When ordered Ta<sub>1.5</sub>Nb<sub>0.5</sub>Se<sub>8</sub>I in #22 (-2% uniaxial deformation along [001]) is calculated with DFT-PBEsol (remark: doubtful: the gap is so narrow that the bands may be crossed or inverted), the calculated bandgap energy is 0.14 eV.

When Fe1 Na1 O6 Y2 in #148 (+1.5% uniaxial deformation along [0001]) is calculated with DFT-HSE06, the calculated bandgap energy is 2.80 eV.